1. V3Mo2Cr4 (P-3m1), (10-10) surface, 7.2 Å film: N12 density of states within about 0.2 eV of the Fermi level 1.064 states/eV per atom
2. Cd4SSe3 (C2/m): MS0 density of states within about 0.2 eV of the Fermi level 0.152 states/eV per atom
3. Ag2CaZn2(100) surface (I4/mmm), film thickness 8.3 Å: r2SCAN meta-GGA (remark: doubtful) density of states within about 0.2 eV of the Fermi level 0.451 states/eV per atom
4. Ti2Bi (I4/mmm), (100) surface, 6.1 Å film: HISS density of states within about 0.2 eV of the Fermi level 0.668 states/eV per atom
5. GeO2, (001) slab, about 10 Å thick, with tellurium in place of the outermost oxygen: SOGGA density of states within about 0.2 eV of the Fermi level 0.117 states/eV per atom
6. CeCu2Si2 (I4/mmm), (100) surface, 4.0 Å film: HISS (remark: doubtful: the average over energy may be far from the value at the Fermi level itself, and can even change the other way) density of states within about 0.2 eV of the Fermi level 0.822 states/eV per atom
7. Al5Se8(001) surface (F-43m), film thickness 10.4 Å: DFT-LDA density of states within about 0.2 eV of the Fermi level 0.283 states/eV per atom
8. Ca3RhSr(001) surface (P-1), film thickness 7.0 Å: SCAN+rVV10 density of states within about 0.2 eV of the Fermi level 0.720 states/eV per atom
9. PdScSi(11-20) surface (P-6m2), film thickness 8.4 Å: HSE06 hybrid DFT density of states within about 0.2 eV of the Fermi level 0.274 states/eV per atom
10. O3V2 (C2/m): r2SCAN meta-GGA density of states within about 0.2 eV of the Fermi level 0.576 states/eV per atom
11. Au5Cu4Ge(101) surface (P4/mmm), film thickness 9.2 Å: vdW-DF (remark: doubtful) density of states within about 0.2 eV of the Fermi level 0.289 states/eV per atom
12. orthorhombic PdSi(110) surface, film thickness 5.8 Å: r2SCAN meta-GGA density of states within about 0.2 eV of the Fermi level 0.413 states/eV per atom
13. NbW3 (Fm-3m), (110) surface, 9.0 Å film: HSE06 hybrid DFT density of states within about 0.2 eV of the Fermi level 0.546 states/eV per atom
14. LaTaSi3 (P63/mmc), (11-20) surface, 12.4 Å film: r2SCAN meta-GGA density of states within about 0.2 eV of the Fermi level 0.578 states/eV per atom
15. Fe2Co3 (R-3m), (10-11) surface, 4.2 Å film: BEEF-vdW (remark: not the ground state) density of states within about 0.2 eV of the Fermi level 1.005 states/eV per atom, spin polarisation near the Fermi level -70.29 %, largest spin moment on one atom 2.778 μB
16. CaIrSn3(100) surface (I4mm), film thickness 4.7 Å: r2SCAN meta-GGA density of states within about 0.2 eV of the Fermi level 0.472 states/eV per atom
17. CeGeTi(001) surface (I4/mmm), film thickness 7.9 Å: GAM density of states within about 0.2 eV of the Fermi level 3.353 states/eV per atom, spin polarisation near the Fermi level 53.23 %, largest spin moment on one atom 1.242 μB
18. Zr2Ir6B (Fm-3m): r2SCAN+SOC density of states within about 0.2 eV of the Fermi level 0.370 states/eV per atom
19. CuIn4Pd2(10-11) surface (R-3m), film thickness 7.3 Å: HSE06 hybrid DFT density of states within about 0.2 eV of the Fermi level 0.339 states/eV per atom
20. CoPt(11-20) surface (R3m), film thickness 6.7 Å: r2SCAN meta-GGA density of states within about 0.2 eV of the Fermi level 0.873 states/eV per atom, spin polarisation near the Fermi level -42.35 %, largest spin moment on one atom 2.241 μB
21. CoRhTaZn(100) surface (I-4m2), film thickness 8.0 Å: HSE12+SOC density of states within about 0.2 eV of the Fermi level 0.309 states/eV per atom
22. FeLaSi3(100) surface (I4mm), film thickness 8.3 Å: r2SCAN+rVV10 density of states within about 0.2 eV of the Fermi level 0.587 states/eV per atom
23. N4NbTa2Zr(11-20) surface (P-6m2), film thickness 7.5 Å: HISS density of states within about 0.2 eV of the Fermi level 0.391 states/eV per atom
24. CuIn(10-10) surface (P6/mmm), film thickness 15.3 Å: WC (remark: doubtful) density of states within about 0.2 eV of the Fermi level 0.376 states/eV per atom